First-principles data

DFT-HSE06 gives cubic Ag3PO4 (+2.25% biaxial strain in (001), no Poisson relaxation) a computed VBM–CBM gap of 1.76 eV.
DFT-r2SCAN gives AuCu2GeTe4 in I-42m a computed VBM–CBM gap of 0.00 eV.